r2SCAN+U predicts that CuZnPdF$_6$ (space group C2/c) has a mean Bader charge on copper atoms of 1.44 e, a mean Bader charge on zinc atoms of 1.52 e, a mean Bader charge on palladium atoms of 1.37 e and a mean Bader charge on fluorine atoms of -0.72 e.

DFT-r2SCAN gives Mg$_2$SnGeP$_4$ (space group I-4) a mean Bader charge on magnesium atoms of 1.62 e, a mean Bader charge on tin atoms of 1.03 e, a mean Bader charge on germanium atoms of 0.80 e and a mean Bader charge on phosphorus atoms of -1.27 e.

DFT-r2SCAN gives ZrPt3 (space group P63/mmc) a mean Bader charge on zirconium atoms of 1.95 e and a mean Bader charge on platinum atoms of -0.65 e.

DFT-r2SCAN predicts that AcCmN$_2$ (space group R-3m) has a mean Bader charge on actinium atoms of 1.89 e, a ⟨q$_{Bader}$⟩(Cm) of 1.80 e and a mean Bader charge on nitrogen atoms of -1.84 e.